| Formula | Functional | Remark | Adsorption energy from the free atom (negative if bound) [eV] |
|---|---|---|---|
| a single In adatom on W(100) | r²SCAN+rVV10 | this method missed its lab check on metal adatoms; the program warned about an electronic state; the slab's magnetism may be an artefact | -4.053 |
| single W adatom on I-covered Cu(100) (θ_I = 0.25 ML) | r²SCAN+rVV10 | this method missed its lab check on metal adatoms; the added element's arrangement is assumed | -4.106 |
| single W adatom on the Mo(110) surface whose outermost layer is one-quarter Ir | RPBE | the same calculation in r2SCAN+rVV10 missed its lab check on metal adatoms; the added element's arrangement is assumed | -6.395 |
| single V adatom on the Pt(111) surface | PBEsol | the same calculation in r2SCAN+rVV10 missed its lab check on metal adatoms; functionals disagree on its spin | -5.937 |